Calculated properties

A15 Nb3Si, biaxially strained by +2.4% in the (111) plane
functional: PBEsol
reflectance at 589 nm: 57.38 %
refractive index at 589 nm: 3.654
extinction coefficient at 589 nm: 3.554
refractive index at 193 nm: 1.822
extinction coefficient at 193 nm: 2.560

PtRu8 in No. 139, keeping the PtNi8 lattice
functional: PBEsol
reflectance at 589 nm: 76.25 %
refractive index at 589 nm: 3.373
extinction coefficient at 589 nm: 6.139
refractive index at 193 nm: 0.594
extinction coefficient at 193 nm: 3.020

CaAgTe2 in P4/mmm
functional: WC
reflectance at 589 nm: 21.06 %
refractive index at 589 nm: 2.365
extinction coefficient at 589 nm: 0.812
refractive index at 193 nm: 1.404
extinction coefficient at 193 nm: 1.833

YWAs3 in P21/m, -0.5% biaxial strain in the (001) plane
functional: PBEsol
reflectance at 589 nm: 39.27 %
refractive index at 589 nm: 2.623
extinction coefficient at 589 nm: 2.037
refractive index at 193 nm: 1.541
extinction coefficient at 193 nm: 1.732

Ge in P43212, +3% biaxial strain in the (100) plane
functional: HSE06
reflectance at 589 nm: 55.46 %
refractive index at 589 nm: 5.769
extinction coefficient at 589 nm: 2.447
refractive index at 193 nm: 1.001
extinction coefficient at 193 nm: 2.584
measured: unstrained Ge (diamond, Fd-3m): refractive index = 4 (298 K)

gamma′-Co4N, under an applied pressure of 16 GPa
functional: r²SCAN
remark: doubtful: two programs disagree under PBEsol
reflectance at 589 nm: 55.96 %
extinction coefficient at 589 nm: 3.230
extinction coefficient at 193 nm: 1.964

Ni4PtTi in No. 216, under an applied pressure of 10 GPa
functional: r²SCAN
reflectance at 589 nm: 65.20 %
refractive index at 589 nm: 3.328
extinction coefficient at 589 nm: 4.418
refractive index at 193 nm: 1.011
extinction coefficient at 193 nm: 2.071

MgPbSe2 in No. 59
functional: DSH
reflectance at 589 nm: 34.00 %
refractive index at 589 nm: 3.795
refractive index at 193 nm: 1.709
extinction coefficient at 193 nm: 1.661

GaPbV4 in No. 123
functional: WC
reflectance at 589 nm: 53.87 %
refractive index at 589 nm: 4.333
extinction coefficient at 589 nm: 3.021
refractive index at 193 nm: 1.391
extinction coefficient at 193 nm: 2.617

PtSSb in No. 198, under an applied pressure of 6 GPa
functional: PBEsol
reflectance at 589 nm: 40.96 %
extinction coefficient at 193 nm: 2.210

CaNb2O8Sn in No. 119
functional: PBEsol
reflectance at 589 nm: 17.30 %
refractive index at 589 nm: 2.423
extinction coefficient at 589 nm: 0.039
refractive index at 193 nm: 2.455
extinction coefficient at 193 nm: 1.258

CuLa2Ni4Si3 in No. 115, biaxially strained by -1.5% in the (110) plane
functional: PBEsol
reflectance at 589 nm: 53.33 %
refractive index at 589 nm: 2.551
extinction coefficient at 589 nm: 3.042
refractive index at 193 nm: 1.629
extinction coefficient at 193 nm: 1.886

Ba3In2O6 in I4/mmm, -1.6% biaxial strain in the (001) plane
functional: r²SCAN
remark: doubtful
reflectance at 589 nm: 15.18 %

CrB-type BNb
functional: LAK
reflectance at 589 nm: 53.44 %
refractive index at 589 nm: 3.139
extinction coefficient at 589 nm: 3.136
refractive index at 193 nm: 1.782
extinction coefficient at 193 nm: 2.423

Al3HfPd4 in No. 166
functional: LAK
reflectance at 589 nm: 53.49 %
refractive index at 589 nm: 2.667
extinction coefficient at 589 nm: 3.080
refractive index at 193 nm: 1.786
extinction coefficient at 193 nm: 1.874

AgHfMgY in No. 99, keeping the MgHfZrAg lattice
functional: r²SCAN
reflectance at 589 nm: 60.96 %
refractive index at 589 nm: 3.051
extinction coefficient at 589 nm: 3.853
refractive index at 193 nm: 1.299
extinction coefficient at 193 nm: 1.792